compound & symmetry & method & density of states within about 0.2 eV of the Fermi level [states/eV per atom] \\
\hline
ZrPdIn & P63/mmc & rev-vdW-DF2 & 0.530 \\